Simulation summary

optB86b-vdW gives Al3CuRh4 (Pmmm, No. 47) a density of states within about 0.4 eV of the Fermi level of 0.407 states/eV per atom.
HSE06 predicts that substitutional Si on the Ga site in Al2CGa (P63/mmc, No. 194) (5.56% Si doping) has a density of states within about 0.4 eV of the Fermi level of 0.146 states/eV per atom.